First-principles data

- Zn at the coincidence interface of Mo(001) with TiN(001), one solute atom per 0.79 nm², matched at 8:9 surface cells, rotated by 45°, TiN strained by -0.7% and -0.7%: PBEsol (remark: the same calculation in r2SCAN missed its lab check; an idealized interface, with no sites tried inside the TiN) Rice-Wang change in the work of separation per solute atom (negative if embrittling) (solute on the Mo fracture surface) 0.04 eV
- O at the (10-12)[1-210] symmetric tilt grain boundary of hcp Ru, area per solute atom of 0.69 nm²: RPBE (remark: only its sign in r2SCAN was checked against measurements) Rice-Wang change in the work of separation per solute atom (negative if embrittling) (solute left where the cleavage finds it) -3.36 eV
- C at the coincidence-lattice interface between Cu(111) and Si-terminated 3C-SiC(111), 1 solute per 0.72 nm², 13:9 surface unit cell match, twist angle 13.9°, SiC strain -1.4% and -1.4%: PBEsol (remark: the same calculation in r2SCAN missed its lab check; an idealized interface, with no sites tried inside the SiC; the conductor would break within itself first; includes a transfer of charge that parted faces wouldn't have) Rice-Wang change in the work of separation per solute atom (negative if embrittling) (solute on the SiC fracture surface) -2.26 eV
- As substituting for Si at the coincidence interface of tetragonal MoSi2(110) with Si-terminated 3C-SiC(111), 1 solute per 0.71 nm², 4:9 surface unit cell match, twist angle 0.1°, SiC strain -2% and -2.3%: RPBE (remark: the same calculation in r2SCAN missed its lab check; an idealized interface, with no sites tried inside the SiC) Rice-Wang change in the work of separation per solute atom (negative if embrittling) (solute on the MoSi2 fracture surface) -0.20 eV
- Si at the coincidence interface of Rh(111) with Si-terminated 3C-SiC(111), one solute atom per 0.75 nm², matched at 4:3 surface cells, rotated by 30°, SiC strained by 0.7% and 0.7%: PBEsol (remark: the same calculation in r2SCAN missed its lab check; an idealized interface, with no sites tried inside the SiC; the conductor would break within itself first; includes a transfer of charge that parted faces wouldn't have) Rice-Wang change in the work of separation per solute atom (negative if embrittling) (solute on the SiC fracture surface) 0.13 eV
- grain-boundary Co in bcc W, S3 (111)[1-10] symmetric tilt boundary, area per solute atom of 0.70 nm²: PBEsol (remark: only its sign in r2SCAN was checked against measurements) Rice-Wang change in the work of separation per solute atom (negative if embrittling) (solute left where the cleavage finds it) 0.59 eV
- S substituting for Al at the coincidence interface of Al3Sc(111) with N-terminated TiN(111), 1 solute per 0.87 nm², 1:4 surface unit cell match, twist angle 0°, TiN strain -3.4% and -3.4%: r²SCAN (remark: this method missed its lab check; an idealized interface, with no sites tried inside the TiN; the conductor would break within itself first) Rice-Wang change in the work of separation per solute atom (negative if embrittling) (solute on the Al3Sc fracture surface) -1.43 eV, change in the work of separation per area (solute on the Al3Sc fracture surface) -0.26 J/m²
- S substituting for Al at the coincidence interface of Al-terminated θ-CuAl2(001) with two sheets of graphene, area per solute 1.08 nm², commensurate at 3:20 surface cells, twist angle of 15°, in-plane strains of 3.5% and -0.4% in the graphene: rev-vdW-DF2 (remark: the same calculation in r2SCAN missed its lab check; an idealized interface, with no sites tried inside the graphene) Rice-Wang change in the work of separation per solute atom (negative if embrittling) (solute on the CuAl2 fracture surface) -0.47 eV
- ruthenium at the coincidence-lattice interface of copper (111) with the (0001) face of β-phase Si3N4, 1 solute per 0.50 nm², 9:1 surface unit cell match, twist angle 0°, Si3N4 strain -0.3% and -0.3%: PBEsol (remark: the same calculation in r2SCAN missed its lab check; an idealized interface, with no sites tried inside the Si3N4; the conductor would break within itself first; the fracture surfaces are metastable; includes a transfer of charge that parted faces wouldn't have) Rice-Wang change in the work of separation per solute atom (negative if embrittling) (solute on the Si3N4 fracture surface) 1.07 eV
- substitutional Mn on the Al site at the Σ3 (111)[1-10] symmetric tilt grain boundary of CsCl-type RuAl, area per solute atom of 0.62 nm²: r²SCAN (remark: not checked against measurements; the fracture surfaces are metastable) Rice-Wang change in the work of separation per solute atom (negative if embrittling) (solute at its most stable site on either fracture surface) -0.10 eV, change in the work of separation per area (solute at its most stable site on either fracture surface) -0.03 J/m², free-surface segregation energy from a substitutional site in bulk RuAl (negative if bound) (solute at its most stable site on either fracture surface) -0.09 eV
- Pd at the Σ11 (113)[1-10] symmetric tilt grain boundary in fcc Cu, one solute atom per 0.85 nm²: PBEsol (remark: only its sign in r2SCAN was checked against measurements) Rice-Wang change in the work of separation per solute atom (negative if embrittling) (solute at its most stable site on either fracture surface) 0.04 eV
- substitutional S on Ti sites at the (011) twin boundary of C54-TiSi2, area per solute 1.13 nm², axis convention a < b < c: r²SCAN (remark: not checked against measurements; the fracture surfaces are metastable) Rice-Wang change in the work of separation per solute atom (negative if embrittling) (solute at its most stable site on either fracture surface) -3.51 eV, change in the work of separation per area (solute at its most stable site on either fracture surface) -0.50 J/m², free-surface segregation energy from a substitutional site in bulk TiSi2 (negative if bound) (solute at its most stable site on either fracture surface) -4.18 eV
- oxygen at the coincidence-lattice interface between Ru(0001) and the Si-terminated (111) face of cubic 3C-SiC, 1 solute per 0.76 nm², 4:3 surface unit cell match, twist angle 30°, SiC strain 1.4% and 1.4%: r²SCAN (remark: this method missed its lab check; an idealized interface, with no sites tried inside the SiC) Rice-Wang change in the work of separation per solute atom (negative if embrittling) (solute on the Ru fracture surface) -1.52 eV, change in the work of separation per area (solute on the Ru fracture surface) -0.32 J/m²
- Cl substituting for Al at the coincidence interface of NiAl(110) with O-terminated α-quartz SiO2(0001), one solute atom per 1.74 nm², matched at 15:8 surface cells, rotated by 30°, SiO2 strained by 2.9% and 0.8%: PBEsol (remark: the same calculation in r2SCAN missed its lab check; an idealized interface, with no sites tried inside the SiO2; the partner has distorted; a lower, rearranged form isn't counted; the conductor would break within itself first; the fracture surfaces are metastable; the bare oxygen-rich face may have a lower form) Rice-Wang change in the work of separation per solute atom (negative if embrittling) (solute on the NiAl fracture surface) -2.52 eV
- In at the Σ3 (112)[1-10] symmetric tilt grain boundary in bcc Mo, one solute atom per 0.73 nm²: RPBE (remark: only its sign in r2SCAN was checked against measurements) Rice-Wang change in the work of separation per solute atom (negative if embrittling) (solute at its most stable site on either fracture surface) -2.04 eV
- interstitial F at the Σ7 (321)[-111] symmetric tilt grain boundary in CsCl-type NiAl, one solute atom per 0.92 nm²: RPBE (remark: not checked against measurements) Rice-Wang change in the work of separation per solute atom (negative if embrittling) (solute at its most stable site on either fracture surface) -2.71 eV